crystal & symmetry & case & functional & remark & result \\
\hline
trigonal TaTiN & P31m, #157 & - & DFT-PBEsol & - & density of states within about 0.2 eV of the Fermi energy 0.427 states/eV per atom; shear modulus (VRH average) 137.0 GPa; E_Hill 349.6 GPa; C11 444.4 GPa; C12 174.4 GPa; C13 163.6 GPa \\
cubic Ni₇Ge & Fm3̄m, #225 & +1.2% (001) biaxial strain & DFT-r2SCAN & without LO-TO splitting & maximum zone-center phonon frequency (no LO-TO splitting) 305 1/cm \\